Simulation summary

GaP (gallium phosphide), Si–H defect pair (Si_Ga–H_i), charge +1, spin 1/2, about C3v symmetry, nucleus: P with 1 H at 1.62 Å and 3 Ga at 2.34 Å, with the most spin
functional: PBEsol on HSE06 geometries
remark: this charge is never the stable one; the isotropic part lacks core polarization; in a test radical the isotropic part was over 25% off the all-electron value
isotropic ³¹P hyperfine coupling constant: 260 MHz
³¹P anisotropic hyperfine coupling constant b (A∥ = a + 2b): 137 MHz